Simulation summary

## bare W(110), reaction Hf(NMe2)4 → C8H23HfN4* + H* (by C-H scission; Hf(NMe2)4 = tetrakis(dimethylamido)hafnium) at a full inhibitor layer of methanethiol (bound by MeSH → CH3S* + ½ H2; 8.1 per nm²), 1.48 nm² cell
rev-vdW-DF2//r2SCAN+rVV10 results
remark: not checked against measurements
transition-state energy relative to the separated reactants: 2.88 eV
activation energy Ea referenced to the adsorbed state: 3.52 eV
inhibitor-induced shift in transition-state energy (inhibited minus uninhibited surface, each at its best site): 5.92 eV

## amorphous Si3N4 with 4.3 NH2 and 4.3 NH per nm², reaction N-[C3H7Cl2Si]* + MoCl5 → N-MoCl4* + [C3H7Cl2Si]Cl at a full inhibitor layer of trichloro(propyl)silane (bound by Si(nPr)Cl3 + H* → SiC3H7Cl2* + HCl; 2.6 per nm²), 1.16 nm² cell, gas at 10 Pa
transition-state theory on optB88-vdW//r2SCAN+rVV10 results
remark: not checked against measurements; from a constrained structure, not a true saddle; its edge-sharing tetrahedra may be unusually reactive; one patch of a glass that a learned potential made; the slab has a lower form; with estimated vibrations
log10 of the rate constant from the adsorbed state in s⁻¹ at 400 °C: -18.0

## perovskite SrTiO₃ with 1 Mg and 1 W both substituting for Ti per 4 formula units, lowest arrangement found, stress-free, space group P-1, pseudocubic axes a ≤ b ≤ c, single domain at 0 K and fixed strain
LDA results
remark: the same calculation in r2SCAN+rVV10 missed its lab check; functionals disagree over twofold along one direction; omits the quantum motion that keeps real SrTiO3 non-polar
avg. static dielectric constant κ: 98.2
static relative permittivity along the a axis: 109
b-axis static dielectric constant: 109
total (ionic + electronic) dielectric constant in the c direction: 76.9

## Co at the fcc Cu Σ13(510)[001] STGB, substituted for Cu, areal solute concentration 3.07 atoms/nm²
PBEsol + Landauer transport results
remark: the same calculation in r2SCAN missed its lab check on pure metals' clean boundaries; the functionals differ widely on the added resistance; what a magnetic solute adds depends strongly on the functional; may not be converged
excess specific resistance relative to the clean boundary: 0.193 fΩ m²
specific resistance: 0.304 fΩ m²
mean probability of electron backscattering at the interface: 25.6 %
ballistic Landauer conductance per unit area: 0.8423 ×10¹⁵ S/m²

## decomposition of adsorbed CHCCCHCHC to adsorbed CCHCHC and adsorbed CHC on Ir(211) with 5.5 preadsorbed O atoms per nm², cell cross-section 1.09 nm^2
harmonic transition-state theory on RPBE//rev-vdW-DF2 results
remark: the barrier may be far too high, as the top wasn't joined to the reactant; no saddle, as the path falls straight to the products
log10 of the rate constant of the forward reaction in s⁻¹ at 200 °C: -1.6
log10 of the rate constant of the forward reaction in s⁻¹ at 300 °C: 0.9
log10 of the rate constant of the forward reaction in s⁻¹ at 400 °C: 2.6
log10 of the reverse rate coefficient in s⁻¹ per surface site at 300 °C, for unit coverages of the reacting species: -5.3

## HZO (Pc), O–O complex (Oᵢ–Oᵢ), polar orthorhombic phase, Hf and Zr in alternate (001) planes, charge +1, spin 1/2, about C1 symmetry, nucleus: O with 1 O at 1.32 Å, 1 Zr at 2.18 Å and 1 Hf at 2.19 Å, part of the defect and with the most spin
PBEsol on HSE06 geometries results
remark: this charge is never the stable one; the sign means little, as η is near 1
¹⁷O quadrupole coupling constant: 10.7 MHz

## native cobalt oxide, modelled as wurtzite CoO(0001) with 5.7 bridging OH/nm², reaction RuCp2 → Ru(C5H5)* + C5H5* (RuCp2 = bis(cyclopentadienyl)ruthenium), 1.40 nm² slab cell, gas phase at 10 Pa
transition-state theory on rev-vdW-DF2//r2SCAN+rVV10 results
remark: this method missed its lab check on sticking probabilities; a lower path may exist; the saddle covers only part of the step; this method nearly closes the oxide's gap; with estimated vibrations
log10 of the rate constant from the adsorbed state in s⁻¹ at 250 °C: -8.1

## AlN(101̄0) slab with a single H adsorbed on every top-layer N and a single NH₂ on every top-layer Al, band of the symmetric N-H stretch of weakly hydrogen-bonded NH2 bonded to Al (3 modes per cell) at the reacting site before the step N-H* + Hf(NEtMe)4 → N-Hf(NEtMe)3* + HNEtMe, supercell cross-section 0.9 nm²
GGA-PBEsol results
average length of the stretching bonds: 1.029 Å

## wurtzite AlN:O with 12.5% anion-site substitution and 4.17% of cation sites vacant for charge compensation, zero stress, Al₄₆N₄₂O₆ supercell, homogeneous polarization switching via the layered hexagonal phase
r2SCAN+rVV10 results
remark: this method missed its lab check; real films switch at far lower fields
forward-switching intrinsic Ec, from the steepest gradient of the energy–polarization path: 29.2 MV/cm
intrinsic Ec from the steepest slope of the path (backward): 29.2 MV/cm

## the reaction CH2N* → CH2* + N* on Ni(111)
rev-vdW-DF2 results
remark: not checked against measurements
ΔEr (each adsorbed species calculated separately): 0.33 eV

## bare RuAl (110) substrate, surface Ru atom (bonded to H, 6 Al and 4 Ru, and to Si of the adsorbate; 0.1 Å above the adsorbate-free surface's top heavy atom) beside reacted SiH2 (split into SiH (on Ru) and H (on Ru)), adsorbed at an areal density of 1.00/nm²
PBEsol ΔSCF on r2SCAN+rVV10 geometries results
remark: its lab check passed, but had no case like this; its calibration, in a metal, may not carry over; other products may be lower
Ru 3d5/2 core-electron binding energy (CEBE) from EF on a scale anchored to one measured line: 279.02 eV

## gallium zinc oxide (amorphous, 5 Ga per 1 Zn), O atom (neighbours Ga at 1.84 Å (which has 4 O), Ga at 1.87 Å (5 O), Ga at 1.94 Å (3 O); 2.93 Å from the defect) at an O vacancy (charge +1; the missing O was bonded to 3 Ga; nearest metals Ga at 1.6 Å, Ga at 2.0 Å, Ga at 2.1 Å, Zn at 3.1 Å and Ga at 3.1 Å)
LAK on r2SCAN geometries results
remark: not checked against measurements; a learned potential made the glass; this form is never the stable one in HSE06
oxygen-17 isotropic hyperfine coupling (HFC): -82.0 MHz
¹⁷O hyperfine coupling Axx (smallest-magnitude principal value): -73.0 MHz
¹⁷O hyperfine principal value (intermediate in magnitude): -73.0 MHz
principal value of A(¹⁷O) with the largest magnitude: -99.0 MHz